Task: estimate the DFT-HSE06 result for a substitutional Na atom in cubic carbon (C) (Fd-3m) (charge -2, spin 1/2, about C3v symmetry, nucleus: C with 4 C at 1.47 to 1.56 Å and 1 Na at 2.46 Å, 1.47 Å from the atom with the most spin, mean of 3 alike).
Answer: ¹³C Fermi contact term a -24.1 MHz, dipolar part of the ¹³C hyperfine interaction, (A∥ − A_iso)/2 -1.03 MHz, ∫(ρ↑ − ρ↓) dV over the atom's Voronoi cell -0.006 electrons, s-projected spin magnetization within the atom's PAW sphere -0.004 electrons and PAW-sphere p spin population of the atom -0.015 electrons

Q: What does DFT-HSE06 give for B on C's site next to Ga on Si's site in 4H-SiC (P63mc) (4H polytype, charge -1, spin 1/2, on the hexagonal site of Si and the quasi-cubic site of C, about Cs symmetry, nucleus: C with 4 Si at 1.88 to 1.90 Å, 2.99 Å from the atom with the most spin)?
A: The ¹³C Fermi contact term a is 13.4 MHz, the dipolar part of the ¹³C hyperfine interaction, (A∥ − A_iso)/2 is 3.59 MHz, the ∫(ρ↑ − ρ↓) dV over the atom's Voronoi cell is 0.034 electrons, the s-projected spin magnetization within the atom's PAW sphere is 0.002 electrons and the PAW-sphere p spin population of the atom is 0.019 electrons.